Relaxed structures from a DFT study of Re on Zn's site in MgZn7Se8 (F-43m)

They can include metastable forms and reference structures, such as a clean host or a free molecule. Learned potentials proposed many of the starting structures, and made any amorphous part.

A periodic cell (Mg8ReSe64Zn55, charge +1), relaxed in r2SCAN:
128
Lattice="-11.4043 0 11.4043 0 11.4043 11.4043 -11.4043 11.4043 0" pbc="T T T"
Zn -2.839 2.844 0.01
Mg -5.7 5.702 0.01
Zn -8.561 8.566 0.009
Mg -11.402 11.404 0
Zn -2.839 0.013 2.84
Zn -0.008 2.844 2.841
Zn -11.394 8.566 2.842
Zn -8.561 11.399 2.842
Zn -5.702 2.856 2.854
Zn -8.551 5.706 2.853
Zn -2.853 5.706 2.854
Zn -5.702 8.554 2.853
Se -4.275 4.277 4.276
Se -7.127 7.13 4.276
Se -9.975 9.978 4.278
Se -12.83 12.833 4.278
Mg -5.7 0.009 5.702
Zn -8.549 2.856 5.701
Zn -2.853 2.856 5.703
Mg -11.393 5.702 5.703
Zn -5.702 5.705 5.702
Mg -0.009 5.702 5.702
Zn -14.227 8.582 5.668
Zn -8.551 8.554 5.703
Zn -2.852 8.554 5.702
Zn -11.404 11.407 5.693
Mg -5.701 11.393 5.703
Zn -8.578 14.23 5.67
Se -7.127 4.277 7.129
Se -4.275 7.13 7.129
Se -12.831 9.978 7.131
Se -9.976 12.832 7.13
Se -9.944 7.162 7.162
Se -7.161 9.946 7.162
Se -15.646 12.865 7.162
Se -12.863 15.648 7.162
Zn -8.563 0.013 8.564
Zn -11.395 2.844 8.565
Zn -5.701 2.856 8.55
Zn -14.229 5.67 8.58
Zn -8.55 5.707 8.551
Zn -2.852 5.705 8.551
Zn -17.141 8.58 8.58
Zn -11.396 8.554 8.551
Zn -5.702 8.554 8.552
Zn -0.009 8.567 8.563
Zn -14.256 11.416 8.552
Zn -8.55 11.4 8.552
Zn -2.841 11.399 8.563
Zn -5.668 14.23 8.58
Zn -11.412 14.26 8.553
Zn -8.58 17.143 8.579
Se -7.16 7.163 9.946
Se -9.945 9.947 9.946
Se -12.86 12.862 9.948
Se -15.645 15.647 9.944
Se -9.975 4.279 9.977
Se -12.831 7.132 9.976
Se -15.678 9.977 9.976
Se -4.277 9.978 9.977
Se -18.529 12.833 9.978
Se -7.129 12.832 9.978
Se -9.976 15.681 9.977
Se -12.83 18.532 9.977
Zn -8.563 2.845 11.397
Zn -11.403 5.696 11.405
Mg -5.701 5.702 11.394
Zn -14.258 8.554 11.412
Zn -8.55 8.555 11.397
Zn -2.841 8.567 11.395
Zn -17.115 11.407 11.404
Mg -11.403 11.404 11.404
Zn -5.691 11.407 11.405
Zn -14.255 14.26 11.396
Zn -8.552 14.26 11.412
Zn -11.403 17.12 11.404
Se -12.831 4.279 12.833
Se -9.974 7.133 12.834
Se -18.53 9.978 12.832
Se -7.129 9.978 12.832
Se -15.677 12.833 12.832
Se -4.276 12.834 12.832
Se -12.829 15.68 12.831
Se -9.976 18.532 12.832
Se -15.644 18.568 12.849
Se -15.647 7.162 12.864
Se -12.861 9.948 12.863
Se -21.351 12.862 12.862
Se -9.946 12.863 12.861
Se -18.566 15.646 12.851
Se -7.161 15.648 12.864
Se -12.86 21.352 12.861
Zn -8.579 5.67 14.23
Zn -5.667 8.582 14.228
Zn -17.14 14.23 14.23
Zn -14.227 17.143 14.228
Zn -11.411 8.555 14.259
Zn -14.257 11.4 14.258
Zn -8.551 11.416 14.257
Zn -11.395 14.26 14.256
Se -12.863 7.163 15.648
Se -15.646 9.945 15.647
Se -18.566 12.85 15.647
Se -7.16 12.865 15.648
Se -21.362 15.645 15.646
Se -9.943 15.648 15.646
Se -12.847 18.568 15.646
Se -15.642 21.364 15.644
Se -9.974 9.977 15.679
Se -12.831 12.833 15.679
Se -15.706 15.709 15.706
Se -18.498 18.502 15.712
Zn -8.578 8.579 17.141
Zn -11.403 11.407 17.116
Zn -14.23 14.231 17.14
Re -17.104 17.098 17.108
Se -12.831 9.978 18.531
Se -9.976 12.833 18.531
Se -18.504 15.709 18.506
Se -15.71 18.504 18.501
Se -15.645 12.849 18.567
Se -12.848 15.645 18.568
Se -21.364 18.568 18.568
Se -18.568 21.365 18.569
Se -12.86 12.861 21.353
Se -15.643 15.644 21.363
Se -18.567 18.567 21.365
Se -21.35 21.351 21.352

A periodic cell (Mg8ReSe64Zn55, atomic moments summing to 4.1 μB), relaxed in r2SCAN:
128
Lattice="-11.4043 0 11.4043 0 11.4043 11.4043 -11.4043 11.4043 0" pbc="T T T"
Zn -2.853 2.853 0.001
Mg -5.701 5.701 0
Zn -8.552 8.553 0.001
Mg -11.404 11.402 0.002
Zn -2.852 0.001 2.854
Zn -5.704 2.852 2.851
Zn 0.001 2.854 2.855
Zn -8.553 5.703 2.851
Zn -2.851 5.705 2.852
Zn -11.406 8.554 2.854
Zn -5.702 8.555 2.852
Zn -8.552 11.407 2.855
Se -4.275 4.275 4.277
Se -7.129 7.128 4.278
Se -9.979 9.979 4.277
Se -12.829 12.829 4.277
Zn -8.555 2.851 5.703
Zn -2.85 2.853 5.705
Mg -11.405 5.7 5.704
Zn -5.703 5.703 5.704
Zn -14.238 8.572 5.697
Zn -8.554 8.556 5.705
Zn -2.851 8.555 5.703
Mg -17.106 11.401 5.704
Zn -11.404 11.405 5.701
Mg -5.702 11.404 5.704
Zn -8.572 14.238 5.697
Mg -11.402 17.105 5.704
Se -7.129 4.275 7.131
Se -4.276 7.128 7.131
Se -12.822 9.986 7.129
Se -9.987 12.822 7.13
Se -9.946 7.163 7.163
Se -7.164 9.946 7.166
Se -15.646 12.863 7.163
Se -12.863 15.646 7.166
Zn -8.552 0.002 8.554
Zn -11.405 2.854 8.554
Zn -14.237 5.695 8.572
Zn -8.555 5.705 8.557
Zn -2.85 5.703 8.555
Zn -17.116 8.572 8.572
Zn -11.406 8.554 8.556
Zn -5.703 8.556 8.556
Zn 0 8.553 8.555
Zn -14.256 11.405 8.556
Zn -8.554 11.405 8.555
Zn -2.853 11.406 8.555
Zn -5.696 14.238 8.574
Zn -17.106 14.256 8.556
Zn -11.406 14.256 8.555
Zn -8.572 17.114 8.574
Se -7.161 7.163 9.949
Se -9.942 9.943 9.943
Se -12.864 12.864 9.945
Se -15.644 15.646 9.947
Se -9.979 4.274 9.982
Se -12.823 7.127 9.988
Se -15.682 9.985 9.988
Se -4.275 9.978 9.982
Se -18.534 12.83 9.982
Se -7.129 12.821 9.988
Se -9.987 15.68 9.988
Se -12.83 18.533 9.982
Zn -8.551 2.855 11.408
Zn -11.405 5.701 11.406
Zn -14.255 8.555 11.405
Zn -8.556 8.555 11.406
Zn -2.853 8.553 11.408
Zn -17.11 11.405 11.406
Mg -11.404 11.401 11.405
Zn -5.7 11.405 11.406
Zn -14.255 14.254 11.406
Zn -8.554 14.255 11.407
Mg -17.106 17.105 11.408
Zn -11.405 17.11 11.406
Se -12.829 4.274 12.831
Se -9.987 7.128 12.824
Se -18.534 9.979 12.831
Se -7.129 9.986 12.824
Se -15.681 12.821 12.824
Se -4.275 12.829 12.831
Se -12.822 15.68 12.824
Se -9.979 18.533 12.831
Se -15.646 7.163 12.862
Se -12.867 9.942 12.867
Se -21.348 12.865 12.865
Se -9.944 12.865 12.865
Se -18.566 15.648 12.869
Se -7.164 15.646 12.864
Se -15.648 18.565 12.866
Se -12.866 21.348 12.868
Zn -8.572 5.696 14.238
Zn -5.697 8.573 14.239
Zn -17.115 14.238 14.238
Zn -14.237 17.115 14.24
Zn -11.405 8.556 14.255
Zn -14.253 11.405 14.255
Zn -8.556 11.405 14.257
Zn -11.405 14.254 14.257
Se -12.86 7.163 15.648
Se -15.644 9.947 15.646
Se -7.161 12.862 15.648
Se -21.346 15.648 15.648
Se -15.627 15.626 15.63
Se -9.945 15.646 15.645
Se -18.585 18.584 15.632
Se -15.646 21.348 15.648
Se -9.987 9.985 15.684
Se -12.823 12.821 15.684
Se -18.563 12.865 15.651
Se -12.863 18.565 15.65
Zn -8.572 8.573 17.118
Zn -11.405 11.405 17.112
Zn -14.237 14.238 17.119
Re -17.106 17.108 17.105
Se -12.83 9.979 18.536
Se -9.979 12.829 18.536
Se -15.648 12.864 18.566
Se -18.584 15.628 18.586
Se -12.866 15.647 18.568
Se -21.349 18.565 18.567
Se -15.63 18.582 18.585
Se -18.567 21.348 18.568
Se -15.646 15.647 21.347
Se -18.564 18.565 21.35
Se -21.346 21.349 21.348
Se -12.862 12.865 21.35

A periodic cell (Mg8ReSe64Zn55, charge +2, atomic moments summing to 0.9 μB), relaxed in r2SCAN:
128
Lattice="-11.4043 0 11.4043 0 11.4043 11.4043 -11.4043 11.4043 0" pbc="T T T"
Zn -2.835 2.844 0.021
Mg -5.695 5.7 0.038
Zn -8.562 8.565 0.022
Mg -11.402 11.401 0.001
Zn -2.835 0.025 2.839
Zn -0.018 2.845 2.84
Zn -11.38 8.565 2.842
Zn -8.562 11.388 2.842
Zn -5.701 2.866 2.866
Zn -8.538 5.702 2.864
Zn -2.859 5.711 2.865
Zn -5.698 8.546 2.865
Se -4.274 4.281 4.281
Se -7.121 7.125 4.281
Se -9.971 9.976 4.292
Se -12.829 12.837 4.291
Zn -14.195 8.607 5.641
Zn -8.602 14.208 5.643
Mg -5.698 0.028 5.704
Zn -8.537 2.865 5.702
Zn -2.859 2.867 5.706
Mg -11.363 5.699 5.707
Zn -5.699 5.705 5.703
Mg -0.029 5.701 5.702
Zn -8.538 8.547 5.705
Zn -2.859 8.545 5.701
Zn -11.398 11.411 5.703
Mg -5.697 11.378 5.706
Se -7.122 4.282 7.127
Se -4.275 7.125 7.126
Se -12.834 9.976 7.14
Se -9.965 12.838 7.141
Se -9.937 7.168 7.165
Se -7.16 9.943 7.165
Se -15.643 12.871 7.164
Se -12.863 15.644 7.166
Zn -5.697 2.866 8.542
Zn -8.539 5.711 8.542
Zn -2.859 5.701 8.541
Zn -5.701 8.545 8.541
Zn -11.38 8.562 8.543
Zn -11.417 14.26 8.548
Zn -8.565 0.025 8.567
Zn -11.381 2.843 8.567
Zn -14.178 5.639 8.627
Zn -17.164 8.606 8.608
Zn -0.02 8.564 8.563
Zn -14.254 11.432 8.551
Zn -8.542 11.392 8.551
Zn -2.837 11.388 8.564
Zn -5.635 14.213 8.608
Zn -8.617 17.192 8.624
Se -7.159 7.166 9.941
Se -9.942 9.954 9.948
Se -15.64 15.644 9.94
Se -9.971 4.294 9.976
Se -12.831 7.157 9.975
Se -15.665 9.976 9.971
Se -4.285 9.975 9.974
Se -18.517 12.837 9.977
Se -7.131 12.838 9.972
Se -12.853 12.864 9.951
Se -9.963 15.665 9.971
Se -12.829 18.514 9.977
Zn -8.564 2.844 11.385
Zn -11.4 5.709 11.407
Mg -5.7 5.7 11.373
Zn -14.263 8.561 11.428
Zn -8.538 8.562 11.384
Zn -2.838 8.565 11.382
Zn -17.106 11.409 11.407
Mg -11.402 11.403 11.406
Zn -5.693 11.408 11.405
Zn -14.257 14.26 11.387
Zn -8.54 14.256 11.424
Zn -11.399 17.105 11.404
Se -12.83 4.294 12.836
Se -9.965 7.154 12.84
Se -18.517 9.975 12.836
Se -7.132 9.974 12.842
Se -15.664 12.837 12.841
Se -4.285 12.838 12.835
Se -18.557 15.653 12.85
Se -12.832 15.664 12.842
Se -9.971 18.515 12.835
Se -15.65 18.559 12.847
Se -15.642 7.167 12.871
Se -12.858 9.952 12.866
Se -21.343 12.87 12.869
Se -9.946 12.861 12.859
Se -7.16 15.644 12.871
Se -12.867 21.341 12.871
Zn -8.619 5.631 14.187
Zn -5.632 8.607 14.208
Zn -17.161 14.209 14.209
Zn -14.179 17.191 14.19
Zn -11.42 8.559 14.268
Zn -14.255 11.392 14.265
Zn -8.545 11.43 14.258
Zn -11.38 14.257 14.265
Se -12.864 7.166 15.648
Se -15.641 9.942 15.648
Se -7.158 12.869 15.648
Se -9.935 15.644 15.647
Se -9.962 9.973 15.672
Se -18.557 12.85 15.656
Se -12.833 12.839 15.676
Se -21.362 15.655 15.654
Se -15.715 15.712 15.728
Se -18.472 18.501 15.743
Se -12.836 18.559 15.66
Se -15.643 21.368 15.654
Zn -11.4 11.406 17.109
Re -17.099 17.093 17.111
Zn -8.601 8.61 17.176
Zn -14.195 14.212 17.173
Se -12.831 9.975 18.52
Se -9.972 12.836 18.52
Se -18.488 15.711 18.492
Se -15.728 18.506 18.48
Se -15.647 12.853 18.563
Se -12.841 15.659 18.567
Se -21.365 18.559 18.559
Se -18.558 21.368 18.567
Se -12.865 12.869 21.346
Se -21.341 21.34 21.343
Se -15.644 15.659 21.367
Se -18.552 18.559 21.373

A periodic cell (Mg4ReSe32Zn27, charge +3, net moment 2 μB), relaxed in HSE06:
64
Lattice="0 11.4043 0 -11.4043 0 0 0 0 11.4043" pbc="T T T"
Zn -2.839 2.833 0.004
Zn -8.57 8.565 0.004
Se -4.271 1.43 1.427
Se -7.152 4.252 1.426
Se -1.431 4.269 1.426
Se -9.975 7.133 1.426
Se -4.246 7.159 1.434
Se -7.134 9.972 1.427
Se -1.451 9.953 1.446
Se -9.946 1.458 1.455
Zn -5.809 2.761 2.757
Zn -0.008 2.835 2.835
Zn -8.645 5.594 2.755
Zn -2.766 5.798 2.761
Zn -5.607 8.635 2.764
Zn -0.002 8.566 2.832
Zn -8.568 11.395 2.835
Zn -2.838 11.402 2.832
Se -7.157 1.433 4.242
Se -9.971 4.247 4.242
Se -1.438 7.158 4.241
Se -4.246 9.966 4.241
Se -1.432 1.43 4.265
Se -4.334 4.324 4.33
Se -7.08 7.069 4.33
Se -9.974 9.972 4.265
Zn -8.655 2.749 5.585
Zn -2.771 8.633 5.602
Mg -5.696 0 5.692
Re -5.686 5.718 5.681
Mg 0.001 5.708 5.692
Zn -0.004 11.4 5.698
Zn -2.76 2.759 5.806
Zn -8.644 8.643 5.806
Se -7.042 4.361 7.037
Se -9.974 1.43 7.132
Se -1.431 4.252 7.148
Se -4.334 7.07 7.076
Se -7.152 9.973 7.148
Se -1.432 9.971 7.128
Se -4.247 1.432 7.153
Se -9.972 7.157 7.153
Zn -8.568 0 8.562
Zn 0.001 2.835 8.562
Zn -2.761 5.594 8.639
Zn -8.654 5.813 8.649
Zn -5.809 8.642 8.639
Zn -0.009 8.566 8.565
Zn -2.839 11.394 8.565
Zn -5.59 2.749 8.651
Se -1.459 1.456 9.942
Se -9.947 9.945 9.942
Se -7.138 1.43 9.969
Se -4.247 4.246 9.967
Se -9.973 4.265 9.968
Se -1.432 7.133 9.969
Se -7.158 7.157 9.967
Se -4.271 9.972 9.97
Mg -11.398 0.006 11.396
Zn -8.566 2.837 11.4
Mg -5.696 5.708 11.399
Zn -0.003 5.699 11.401
Zn -2.837 8.567 11.401
Zn -5.705 11.401 11.403

A periodic cell (Mg4ReSe32Zn27, charge -1), relaxed in HSE06:
64
Lattice="0 11.4043 0 -11.4043 0 0 0 0 11.4043" pbc="T T T"
Zn -0.018 5.706 0.012
Zn -5.698 11.386 0.012
Se -4.276 1.445 1.422
Se -9.939 1.464 1.448
Se -7.145 4.259 1.444
Se -1.435 4.277 1.43
Se -9.958 7.127 1.422
Se -4.227 7.176 1.436
Se -7.126 9.969 1.43
Se -1.442 9.962 1.437
Zn -8.543 0.003 2.842
Zn -2.843 0.017 2.839
Zn -11.401 2.861 2.842
Zn -11.387 8.561 2.839
Zn -5.651 2.921 2.882
Zn -2.882 5.696 2.877
Zn -8.483 5.752 2.882
Zn -5.708 8.522 2.877
Se -7.135 1.463 4.216
Se -9.941 4.269 4.216
Se -1.441 7.175 4.223
Se -4.229 9.963 4.223
Se -1.427 1.446 4.272
Se -9.957 9.977 4.272
Se -4.361 4.413 4.355
Se -6.991 7.043 4.355
Zn -8.593 2.811 5.636
Zn -2.886 2.923 5.647
Zn -8.481 8.517 5.647
Mg -5.687 0.003 5.684
Mg -11.401 5.716 5.683
Zn -2.885 8.519 5.698
Zn -0.019 11.385 5.692
Re -5.932 5.471 5.926
Se -4.362 7.041 6.985
Se -9.997 1.406 7.113
Se -4.219 1.463 7.129
Se -1.448 4.259 7.141
Se -9.941 7.185 7.13
Se -7.145 9.956 7.141
Se -1.437 9.967 7.119
Se -7.32 4.084 7.319
Zn -8.54 0.002 8.535
Zn -2.845 0.002 8.536
Zn -11.401 2.863 8.535
Zn -2.888 5.753 8.478
Zn -5.651 8.516 8.478
Zn -11.402 8.559 8.537
Zn -5.637 2.81 8.59
Zn -8.594 5.767 8.59
Se -1.451 1.463 9.934
Se -4.219 4.269 9.937
Se -7.135 7.185 9.937
Se -9.94 9.952 9.934
Se -7.119 1.407 9.992
Se -9.997 4.285 9.992
Se -1.426 7.127 9.953
Se -4.276 9.977 9.952
Mg -11.391 0.012 11.387
Zn -8.54 2.864 11.398
Zn -2.844 2.859 11.396
Mg -5.688 5.716 11.397
Zn -8.544 8.559 11.396
Zn -2.842 8.562 11.382

A periodic cell (Mg4ReSe32Zn27, charge +5), relaxed in HSE06 with forces of up to 0.11 eV/Å left:
64
Lattice="0 11.4043 0 -11.4043 0 0 0 0 11.4043" pbc="T T T"
Zn -8.575 2.828 0.008
Zn -2.83 2.829 0.009
Mg -5.691 5.712 -0.001
Zn -0.017 5.704 0.011
Zn -8.575 8.573 0.009
Zn -5.7 11.387 0.012
Se -4.261 1.422 1.417
Se -7.149 4.254 1.425
Se -1.433 4.265 1.429
Se -9.983 7.142 1.417
Se -4.236 7.167 1.414
Se -7.138 9.97 1.428
Se -1.448 9.957 1.443
Se -9.943 1.461 1.466
Zn -5.879 2.668 2.663
Zn -8.738 5.523 2.661
Zn -2.684 5.882 2.679
Zn -5.522 8.718 2.681
Zn -2.821 0.002 2.817
Zn -0.014 2.829 2.826
Zn -11.402 8.583 2.817
Zn -8.575 11.39 2.825
Se -7.156 1.427 4.24
Se -9.977 4.247 4.24
Se -1.418 7.168 4.231
Se -4.236 9.986 4.231
Se -1.422 1.423 4.257
Se -9.98 9.982 4.257
Se -4.367 4.382 4.363
Se -7.021 7.038 4.362
Zn -8.797 2.606 5.479
Zn -2.687 8.717 5.519
Re -5.673 5.735 5.666
Mg -0.005 5.711 5.686
Mg -5.692 11.4 5.687
Zn -0.017 11.386 5.694
Zn -2.666 2.667 5.876
Zn -8.736 8.736 5.875
Se -6.967 4.437 6.963
Se -4.364 7.039 7.019
Se -9.997 1.407 7.148
Se -1.428 4.252 7.145
Se -7.15 9.976 7.144
Se -1.433 9.971 7.133
Se -4.244 1.426 7.152
Se -9.98 7.159 7.151
Zn -0.011 2.828 8.571
Zn -0.015 8.574 8.571
Zn -8.576 11.392 8.571
Zn -2.83 11.389 8.571
Zn -2.669 5.525 8.729
Zn -5.878 8.735 8.728
Zn -5.484 2.605 8.793
Zn -8.796 5.92 8.791
Se -1.47 1.461 9.938
Se -9.943 9.935 9.939
Se -7.154 1.408 9.992
Se -9.995 4.25 9.992
Se -4.245 4.247 9.972
Se -1.423 7.141 9.976
Se -7.155 7.159 9.973
Se -4.263 9.981 9.977
Mg -11.395 0.01 11.39
Zn -2.821 8.582 11.398

A periodic cell (Mg4ReSe32Zn27, charge +4, net moment 1 μB), relaxed in HSE06:
64
Lattice="0 11.4043 0 -11.4043 0 0 0 0 11.4043" pbc="T T T"
Zn -2.839 2.825 0.005
Zn -0.013 5.697 0.001
Zn -8.575 8.568 0.004
Zn -5.706 11.394 -0.001
Se -4.278 1.429 1.422
Se -7.157 4.245 1.431
Se -1.437 4.265 1.423
Se -9.976 7.13 1.42
Se -4.242 7.159 1.43
Se -7.134 9.966 1.424
Se -1.455 9.95 1.445
Se -9.947 1.455 1.457
Zn -5.83 2.735 2.736
Zn -8.683 5.562 2.721
Zn -2.734 5.828 2.73
Zn -5.577 8.661 2.737
Zn -0.017 2.829 2.823
Zn -0.001 8.569 2.817
Zn -8.571 11.386 2.82
Zn -2.838 11.402 2.816
Se -7.163 1.423 4.237
Se -9.983 4.24 4.237
Se -1.431 7.164 4.231
Se -4.24 9.971 4.233
Se -1.431 1.421 4.255
Se -4.375 4.364 4.327
Se -7.019 7.035 4.328
Se -9.98 9.974 4.255
Zn -8.764 2.64 5.51
Zn -2.718 8.684 5.552
Re -5.681 5.718 5.688
Mg -0.008 5.706 5.688
Mg -5.698 11.397 5.688
Zn -0.02 11.383 5.692
Zn -2.701 2.694 5.851
Zn -8.712 8.704 5.854
Se -6.985 4.404 7.034
Se -9.997 1.405 7.147
Se -1.431 4.245 7.148
Se -4.365 7.046 7.081
Se -7.157 9.971 7.148
Se -1.436 9.968 7.138
Se -4.243 1.421 7.152
Se -9.985 7.158 7.153
Zn -0.013 2.832 8.57
Zn -0.019 8.56 8.575
Zn -8.57 11.393 8.572
Zn -2.845 11.384 8.576
Zn -5.553 2.702 8.687
Zn -2.732 5.571 8.664
Zn -8.716 5.855 8.701
Zn -5.826 8.661 8.654
Se -1.471 1.455 9.937
Se -9.948 9.934 9.937
Se -7.14 1.425 9.971
Se -4.245 4.245 9.961
Se -9.982 4.258 9.975
Se -1.437 7.129 9.974
Se -7.158 7.157 9.961
Se -4.278 9.966 9.973
Mg -11.402 0.002 11.39
Zn -8.576 2.824 11.399
Mg -5.698 5.705 11.401
Zn -2.835 8.572 11.4

A periodic cell (Mg4ReSe32Zn27, charge +1, net moment 2 μB), relaxed in HSE06:
64
Lattice="0 11.4043 0 -11.4043 0 0 0 0 11.4043" pbc="T T T"
Zn -8.558 2.846 0.007
Zn -0.006 5.703 0.005
Zn -5.701 11.397 0.004
Se -4.279 1.445 1.432
Se -7.147 4.256 1.443
Se -1.431 4.276 1.424
Se -9.96 7.123 1.433
Se -4.241 7.168 1.427
Se -7.129 9.974 1.424
Se -1.447 9.957 1.445
Se -9.949 1.454 1.458
Zn -2.84 0.013 2.836
Zn -5.741 2.84 2.835
Zn 0.001 2.855 2.847
Zn -8.545 5.681 2.844
Zn -2.824 5.752 2.811
Zn -11.393 8.562 2.836
Zn -5.654 8.585 2.813
Zn -8.551 11.402 2.847
Se -7.155 1.455 4.249
Se -9.946 4.253 4.242
Se -1.437 7.163 4.233
Se -4.243 9.972 4.23
Se -1.434 1.444 4.274
Se -4.297 4.373 4.293
Se -7.026 7.098 4.3
Se -9.958 9.966 4.274
Zn -2.824 8.588 5.642
Mg -5.695 0.005 5.691
Zn -8.612 2.796 5.67
Zn -2.846 2.854 5.719
Mg -11.398 5.708 5.69
Zn -8.541 8.554 5.715
Zn -0.005 11.396 5.691
Re -5.754 5.626 5.776
Se -4.293 7.109 7.027
Se -9.993 1.411 7.135
Se -4.25 1.459 7.145
Se -1.446 4.255 7.144
Se -9.945 7.158 7.145
Se -7.147 9.958 7.143
Se -1.429 9.975 7.119
Se -7.194 4.215 7.182
Zn -2.852 -0.001 8.54
Zn 0 8.552 8.543
Zn -5.67 2.79 8.61
Zn -0.011 2.844 8.554
Zn -8.614 5.728 8.604
Zn -2.843 5.677 8.551
Zn -5.742 8.566 8.561
Zn -8.559 11.394 8.552
Se -1.466 1.455 9.944
Se -4.251 4.254 9.941
Se -7.154 7.149 9.944
Se -9.948 9.94 9.943
Se -7.141 1.412 9.988
Se -9.993 4.261 9.989
Se -1.433 7.124 9.959
Se -4.279 9.968 9.956
Mg -11.398 0.006 11.391
Zn -2.853 2.855 11.398
Mg -5.695 5.707 11.398
Zn -8.553 8.55 11.4
Zn -2.838 8.564 11.388

A periodic cell (Mg4ReSe32Zn27, charge +1), relaxed in HSE06 with forces of up to 0.29 eV/Å left:
64
Lattice="0 11.4043 0 -11.4043 0 0 0 0 11.4043" pbc="T T T"
Zn -8.562 8.553 -0.001
Se -4.277 1.43 1.428
Se -7.155 4.25 1.44
Se -1.431 4.271 1.427
Se -9.974 7.126 1.428
Se -4.245 7.16 1.443
Se -7.133 9.972 1.426
Se -1.451 9.952 1.448
Se -9.947 1.456 1.453
Zn -5.742 2.826 2.824
Zn -0.003 2.843 2.845
Zn -8.575 5.665 2.825
Zn -2.827 5.735 2.82
Zn -5.668 8.579 2.82
Zn -0.002 8.558 2.841
Zn -8.561 11.399 2.846
Zn -2.845 11.402 2.841
Se -7.162 1.448 4.241
Se -9.955 4.243 4.241
Se -1.45 7.159 4.239
Se -4.245 9.956 4.239
Se -1.431 1.43 4.271
Se -4.299 4.302 4.295
Se -7.099 7.106 4.293
Se -9.974 9.971 4.273
Mg -5.698 0.004 5.693
Zn -8.582 2.822 5.667
Zn -2.829 2.827 5.734
Mg -11.4 5.707 5.692
Re -5.7 5.713 5.687
Zn -8.574 8.573 5.734
Zn -2.827 8.578 5.663
Zn -0.002 11.401 5.699
Se -9.975 1.429 7.127
Se -7.104 4.297 7.101
Se -1.446 4.25 7.149
Se -4.298 7.104 7.097
Se -7.154 9.959 7.149
Se -1.431 9.972 7.127
Se -4.246 1.448 7.156
Se -9.955 7.158 7.156
Zn -5.67 2.82 8.579
Zn -0.003 2.845 8.553
Zn -8.582 5.732 8.577
Zn -2.828 5.664 8.573
Zn -5.742 8.575 8.573
Zn -0.003 8.554 8.556
Zn -8.559 11.401 8.553
Zn -2.85 11.4 8.555
Se -1.458 1.456 9.942
Se -9.947 9.946 9.942
Se -7.132 1.429 9.971
Se -4.246 4.243 9.951
Se -9.974 4.271 9.97
Se -1.431 7.127 9.97
Se -7.162 7.157 9.951
Se -4.277 9.971 9.969
Mg -11.399 0.005 11.394
Zn -8.559 2.845 11.403
Zn -2.85 2.843 11.403
Mg -5.698 5.706 11.396
Zn -0.002 5.699 11.403
Zn -2.844 8.559 11.401
Zn -5.704 11.401 11.403

A periodic cell (Mg4ReSe32Zn27, net moment 1 μB), relaxed in HSE06:
64
Lattice="0 11.4043 0 -11.4043 0 0 0 0 11.4043" pbc="T T T"
Zn -8.556 2.847 0.009
Zn -0.01 5.699 0.005
Zn -5.704 11.393 0.005
Se -4.28 1.438 1.425
Se -7.15 4.254 1.445
Se -1.427 4.273 1.424
Se -9.966 7.123 1.425
Se -4.236 7.168 1.432
Se -7.131 9.976 1.424
Se -1.445 9.958 1.442
Se -9.95 1.454 1.458
Zn -2.842 0.013 2.837
Zn -2.838 5.727 2.834
Zn -11.39 8.561 2.837
Zn -5.676 8.566 2.834
Zn -8.547 0.003 2.853
Zn -11.4 2.856 2.853
Zn -5.693 2.877 2.859
Zn -8.527 5.711 2.859
Se -7.151 1.464 4.24
Se -9.94 4.253 4.241
Se -1.435 7.165 4.233
Se -4.238 9.968 4.233
Se -1.431 1.44 4.276
Se -4.299 4.366 4.293
Se -7.038 7.105 4.293
Se -9.964 9.973 4.276
Mg -5.697 0.008 5.692
Zn -8.592 2.811 5.692
Zn -2.865 2.878 5.688
Mg -11.397 5.707 5.692
Zn -8.525 8.539 5.688
Zn -2.842 8.562 5.671
Zn -0.01 11.394 5.695
Re -5.779 5.625 5.77
Se -4.302 7.101 7.035
Se -9.996 1.408 7.135
Se -4.245 1.464 7.148
Se -1.449 4.254 7.145
Se -9.94 7.159 7.148
Se -7.149 9.955 7.145
Se -1.43 9.974 7.122
Se -7.2 4.204 7.2
Zn -2.857 0.001 8.542
Zn -0.014 2.847 8.549
Zn -2.866 5.709 8.523
Zn -11.402 8.547 8.542
Zn -5.694 8.538 8.523
Zn -8.556 11.389 8.549
Zn -5.696 2.809 8.593
Zn -8.595 5.707 8.593
Se -1.463 1.454 9.944
Se -4.245 4.252 9.938
Se -7.152 7.158 9.938
Se -9.949 9.941 9.944
Se -7.143 1.406 9.992
Se -9.998 4.26 9.992
Se -1.43 7.123 9.96
Se -4.281 9.974 9.96
Mg -11.397 0.007 11.391
Zn -2.856 2.854 11.397
Mg -5.697 5.707 11.396
Zn -8.55 8.548 11.397
Zn -2.841 8.563 11.385
